DFT results

formula & space group & theory & result \\
\hline
ZnY$_{2}$Te$_{4}$ & Pnma, #62 & r2SCAN+rVV10 & occupied Te 5p band center relative to the valence band maximum -2.02 eV \\
TlBaAsS4 & P21/m & r2SCAN+rVV10 & occupied As 4s band center relative to the valence band maximum -12.68 eV; number of 4p electrons per arsenic atom in filled states 2.8; number of 3p electrons per sulfur atom in filled states 4.7; occupied S 3p band center relative to the valence band maximum -1.70 eV \\
CdSbS$_{2}$Br & C2/m, #12 & r2SCAN meta-GGA & occupied S 3p band center relative to the valence band maximum -2.47 eV; number of 4p electrons per bromine atom in filled states 5.6; occupied Br 4p band center relative to the valence band maximum -1.83 eV \\
RuTlRb$_{2}$Cl$_{6}$ & I4/m, #87 & r2SCAN+rVV10 & occupied Ru 4d band center relative to the valence band maximum -2.21 eV; number of 3p electrons per chlorine atom in filled states 5.5; occupied Cl 3p band center relative to the valence band maximum -3.21 eV \\
Al$_{2}$CaBa$_{2}$As$_{4}$ & C2/m, #12 & r2SCAN+rVV10 & occupied As 4p band center relative to the valence band maximum -2.22 eV \\
Cs$_{2}$SiAs$_{2}$ & Ibam, #72 & r2SCAN+rVV10 & occupied As 4p band center relative to the valence band maximum -2.15 eV \\
Ga$_{3}$Ba$_{3}$As$_{5}$ & R$\bar{3}$c, #167 & r2SCAN+rVV10 & occupied As 4s band center relative to the valence band maximum -10.03 eV; number of 4p electrons per arsenic atom in filled states 4.2; occupied As 4p band center relative to the valence band maximum -2.07 eV \\
HgPb$_{2}$Cl$_{6}$ & Pnnm, #58 & r2SCAN+rVV10 & occupied Cl 3p band center relative to the valence band maximum -1.97 eV \\
CeAgCsBr$_{6}$ & P$\bar{3}$1c, #163 & r2SCAN+rVV10 & occupied Ce 4f band center relative to the valence band maximum -1.29 eV; number of 4p electrons per bromine atom in filled states 5.4; occupied Br 4p band center relative to the valence band maximum -1.90 eV \\
SnKSe$_{3}$ & P$\bar{1}$, #2 & r2SCAN+rVV10 & occupied Se 4p band center relative to the valence band maximum -2.13 eV \\
Al$_{5}$As$_{2}$PSe$_{3}$ & Pmm2, #25 & r2SCAN meta-GGA & occupied P 3p band center relative to the valence band maximum -3.37 eV; number of 4p electrons per selenium atom in filled states 4.6; occupied Se 4p band center relative to the valence band maximum -2.92 eV \\
Sn$_{2}$CaRb$_{3}$Cl$_{9}$ & P$\bar{3}$m1, #164 & r2SCAN+rVV10 & occupied Cl 3p band center relative to the valence band maximum -3.41 eV \\
Al$_{2}$CdSe$_{2}$S$_{2}$ & C2, #5 & r2SCAN meta-GGA & occupied S 3p band center relative to the valence band maximum -2.17 eV \\
AcLi$_{2}$KAs$_{2}$ & P$\bar{3}$m1, #164 & r2SCAN+rVV10 & occupied As 4s band center relative to the valence band maximum -9.21 eV; number of 4p electrons per arsenic atom in filled states 4.4; occupied As 4p band center relative to the valence band maximum -1.19 eV \\
Tl$_{4}$SeI$_{2}$ & Pbam, #55 & r2SCAN+rVV10 & occupied I 5p band center relative to the valence band maximum -2.12 eV \\
RbSrPuCl6 & P-31c & r2SCAN+U & occupied Cl 3p band center relative to the valence band maximum -2.66 eV \\
UH2I2Cl2 & C2/m & r2SCAN+rVV10 & occupied I 5p band center relative to the valence band maximum -2.25 eV; number of 3p electrons per chlorine atom in filled states 5.2; occupied Cl 3p band center relative to the valence band maximum -3.05 eV \\
HfFeCsS$_{3}$ & P$\bar{1}$, #2 & r2SCAN meta-GGA & occupied S 3p band center relative to the valence band maximum -3.95 eV \\
Cs2PbGeCl6 & Fm-3m & r2SCAN+rVV10 & occupied Ge 4s band center relative to the valence band maximum -6.78 eV; number of 4p electrons per germanium atom in filled states 1.5; number of 3p electrons per chlorine atom in filled states 5.5; occupied Cl 3p band center relative to the valence band maximum -3.61 eV \\
BaAsSe$_{3}$ & P2$_{1}$/c, #14 & r2SCAN+rVV10 & occupied Se 4p band center relative to the valence band maximum -1.64 eV \\
MnGe3I8 & R-3m & r2SCAN+U+rVV10 & occupied I 5p band center relative to the valence band maximum -2.07 eV \\
LaAg$_{2}$CsCl$_{6}$ & C2/c, #15 & r2SCAN+rVV10 & occupied La 4f band center relative to the valence band maximum -1.73 eV; number of 3p electrons per chlorine atom in filled states 5.6; occupied Cl 3p band center relative to the valence band maximum -2.34 eV \\
Bi$_{2}$SeS$_{2}$ & R$\bar{3}$m, #166 & r2SCAN+rVV10 & occupied S 3p band center relative to the valence band maximum -2.30 eV \\
Pb$_{5}$K$_{2}$Cl$_{12}$ & C2/m, #12 & r2SCAN+rVV10 & occupied Cl 3p band center relative to the valence band maximum -1.68 eV \\
Ac$_{3}$YTl$_{4}$Te$_{8}$ & R$\bar{3}$m, #166 & r2SCAN+rVV10 & occupied Ac 5f band center relative to the valence band maximum -3.01 eV; number of 5s electrons per tellurium atom in filled states 1.7; occupied Te 5s band center relative to the valence band maximum -10.58 eV; number of 5p electrons per tellurium atom in filled states 4.5; occupied Te 5p band center relative to the valence band maximum -2.11 eV \\
SnGa$_{4}$Te$_{7}$ & Pmn2$_{1}$, #31 & r2SCAN+rVV10 & occupied Sn 5p band center relative to the valence band maximum -2.63 eV; number of 5s electrons per tellurium atom in filled states 1.7; occupied Te 5s band center relative to the valence band maximum -10.95 eV; number of 5p electrons per tellurium atom in filled states 4.2; occupied Te 5p band center relative to the valence band maximum -2.50 eV \\
USr$_{2}$Rb$_{3}$Te$_{6}$ & C2/m, #12 & r2SCAN+rVV10 & occupied Te 5s band center relative to the valence band maximum -9.41 eV; number of 5p electrons per tellurium atom in filled states 4.9; occupied Te 5p band center relative to the valence band maximum -1.00 eV \\
RhTl$_{2}$KBr$_{6}$ & P2$_{1}$/c, #14 & r2SCAN+rVV10 & occupied Rh 4d band center relative to the valence band maximum -2.18 eV; number of 4p electrons per bromine atom in filled states 5.3; occupied Br 4p band center relative to the valence band maximum -2.26 eV \\
Tl$_{4}$SeCl$_{2}$ & I$\bar{4}$2d, #122 & r2SCAN+rVV10 & occupied Cl 3p band center relative to the valence band maximum -3.17 eV \\
Tl$_{6}$I$_{5}$Cl & C2/m, #12 & r2SCAN+rVV10 & occupied Cl 3p band center relative to the valence band maximum -2.55 eV \\
MgLaCsI$_{6}$ & P312, #149 & r2SCAN+rVV10 & occupied I 5p band center relative to the valence band maximum -0.93 eV \\
UK$_{2}$RbCl$_{6}$ & R3, #146 & r2SCAN+U & occupied U 5f band center relative to the valence band maximum -0.07 eV; number of 3p electrons per chlorine atom in filled states 5.6; occupied Cl 3p band center relative to the valence band maximum -3.94 eV \\